Computed values

Within B1WC, RbYTe$_2$ (space group #160) is found to have a theoretical smallest direct gap of 2.858 eV.
AlBP$_2$ (space group #156) (uniaxial [11$\bar{2}$0] strain of +2%, laterally clamped) was studied in HSE, where its theoretical band gap equals 1.2 eV.
Within MS-PBEl, LiFeF$_6$ (space group #148) ([0001], [11$\bar{2}$0] shear strain component = +1.8%) is found to have a net moment of 0.4 μB/atom.
Sc$_3$GaN (space group #221) was studied in r²SCAN, where its lattice constant a equals 4.369 Å, its density equals 4.353 g/cm³, its mean distance to the nearest neighbour equals 2.365 Å and its mean distance from Ga to its 12 nearest neighbours equals 3.089 Å.
Within GGA-PBEsol, Na2ThPbSeS3 (space group Pm) is found to have a theoretical smallest direct gap of 1.854 eV.
Ta$_4$ZnC$_2$S (space group #187) was studied in HSE, where its energy of formation equals -0.7 eV/atom.
B11 TiAg was studied in MACE-MPA-0 (machine-learned potential), where its lowest optical phonon at the zone centre (negative if imaginary) equals 85.10 cm⁻¹.
Within r2SCAN+D3(BJ), CsBrF$_2$ (space group #166) ((0001)-plane biaxial strain: -1.5%) is found to have an energy relative to the unstrained cell of 1.775 meV/atom and a mean in-plane stress, positive in tension of -0.587 GPa.